Simulation summary

r²SCAN+rVV10 predicts that NiB (Cmcm, #63) has a net moment of 0.00 μB/atom.
r²SCAN-L predicts that tetragonal BaSnF₄ (element: F) has a mean shielding of ¹⁹F of 181 ppm and a spread of ¹⁹F's shielding between its sites of 89 ppm.
r²SCAN gives Al6Ge5 (R-3c) a calculated band gap of 0.68 eV.
r²SCAN predicts that a (011) slab of Rh₂InTe (P2₁/c, #14) has a work function of 4.47 eV.
r²SCAN predicts that Mn₂Fe₅ (P1̄, #2) has a bulk modulus of 122 GPa.
In the lab, Cu4GeS4 (P21/c) shows a density of 4.789 g/cm³ (single crystal, calculated from X-ray cell). HSE gives Cu4GeS4 (P21/c) a calculated least direct gap of 1.74 eV, a calculated band gap with spin-orbit coupling of 1.72 eV, a density of 4.64 g/cm³ and an energy above competing phases of 6 meV/atom.
GGA-PBEsol gives a (101̄4) slab of UTaC₂ (R3̄m, #166) a surface energy of 2.03 J/m2.
r²SCAN+U gives La₃VO₆ (Cmc2₁, #36) a density of 5.85 g/cm³ and an energy above competing phases of 64 meV/atom.
r²SCAN predicts that the (10-10) surface of Pd2BiTe (P-6m2) (remark: on the Bi side of (10−10), S next to Bi and Pd, H to Pd) has a barrier to splitting adsorbed H2S in r2SCAN of 0.59 eV, a barrier to splitting gaseous H2S in r2SCAN of 0.39 eV, an energy of H2S's fragments side by side in r2SCAN of 0.31 eV and a transition-state energy for splitting H2S in r2SCAN of 0.386 eV.
r²SCAN+rVV10 gives KLi3Al4Se6 (C2/m) an energy of formation of -1.12 eV/atom.
r²SCAN+rVV10 predicts that Zr₄GaC₂ (P6₃/mmc, #194) has an energy of formation of -0.79 eV/atom.
r²SCAN predicts that Gd₇YNb₈O₃₂ (C2, #5) has a bulk modulus of 144 GPa.
r²SCAN gives interstitial O in HfZr4N5 (I4/m) (remark: sensitive to the k-mesh) a binding energy of one added O atom of 0.99 eV.
HSE gives K2NaAlAs2 (Ibam) a calculated band gap of 1.95 eV.
r²SCAN predicts that SrRuB (P4/nmm, #129) has a net moment of 0.00 μB/atom.
the study of a defect (r²SCAN, against HSE06's band edges, with one trapped carrier's self-interaction removed) predicts that the Al_Ge defect in K2NiF4-type Ca₂GeO₄ has a defect's formation energy in mid-gap, under the growth that favours it of -1.26 eV.